1. orthorhombic La2Si5 (Cmmm): r²SCAN+rVV10 shear modulus G 27 GPa, elastic modulus (E) 71 GPa
2. rhombohedral ordered MgTe0.5Se0.5 (R3m), P interstitial (P_i): the study of a defect (r²SCAN+rVV10, against HSE06's band edges) defect formation energy at mid-gap under the most favorable growth conditions 2.42 eV, interstitial formation energy at mid-gap (elemental reference) 2.42 eV
3. tetragonal Zr4NiP (I422): r²SCAN enthalpy of formation -0.75 eV/atom
4. monoclinic KSbO2 (C2/c): the study of doping limits (r²SCAN, against HSE06's band edges) p-type doping limit relative to the valence band maximum 0.33 eV